Computed values

DFT-PBEsol gives InAl$_{2}$N$_{2}$As (space group Imm2) an E$_{form}$ of -0.7 eV/atom. GW (G0W0 from PBE) gives alpha-MgH$_{2}$ (space group P4$_{2}$/mnm) a calculated band-gap energy of 5.8 eV. PET-MAD-S 1.6 (machine-learned potential) gives Y$_{2}$Se$_{2}$HI (space group Pmm2) a polycrystalline shear modulus in the Voigt-Reuss-Hill approximation of 22.46 GPa and a Hill Young's modulus E$_{H}$ of 54.30 GPa. r²SCAN0 predicts that Cu$_{3}$TaAs$_{2}$I$_{2}$ (space group Cmm2) (under 3 GPa pressure) has a calculated min. direct gap of 2.212 eV. DFT-r2SCAN gives vacancy-ordered double perovskite Cs$_{2}$HfI$_{6}$ (+3% biaxial strain parallel to (110), zero out-of-plane strain) (remark: without LO-TO splitting) an ω$_{max}$(Γ) of 149 1/cm. PET-OMAD-S (machine-learned potential) gives KNbH3 (space group Pm-3m) (remark: without LO-TO splitting) an ω$_{max}$(Γ) of 1358 1/cm. PW91 predicts that Na3Cl2Br (space group P-6m2) has a V/N of 25 Å3/atom. DFT-r2SCAN predicts that MgLuIn$_{3}$Tl$_{3}$ (space group P$\bar{4}$m2) (under biaxial strain of -0.5% in the (001) plane) has a calculated band-gap energy of 0.0 eV.